Simulation summary

crystal & symmetry & theory & result \\
\hline
Ta2VRh & P4/mmm & DFT (r2SCAN) & density of states at the Fermi level with spin-orbit coupling 0.78 per eV per atom; SOC-corrected cohesive energy 6.57 eV atom⁻¹ \\
Hf4TiIn & C2/m & DFT (r2SCAN) & density of states at the Fermi level with spin-orbit coupling 0.87 per eV per atom \\
CaPdBi & Pnma & DFT (r2SCAN) & density of states at the Fermi level with spin-orbit coupling 0.49 per eV per atom \\
YSnBi & Cmcm & r2SCAN+rVV10 & density of states at the Fermi level with spin-orbit coupling 0.34 per eV per atom \\
MgAu14Ga & P4/mmm & DFT (r2SCAN) & density of states at the Fermi level with spin-orbit coupling 0.33 per eV per atom \\
AuRh2Se4 & Fd-3m & DFT (r2SCAN) & density of states at the Fermi level with spin-orbit coupling 0.58 per eV per atom \\
Ta5Nb2Ni6 & R-3m & DFT (r2SCAN) & density of states at the Fermi level with spin-orbit coupling 1.05 per eV per atom; SOC-corrected cohesive energy 6.24 eV atom⁻¹ \\
Hf2GaSb3 & P-4m2 & DFT (r2SCAN) & density of states at the Fermi level with spin-orbit coupling 0.37 per eV per atom \\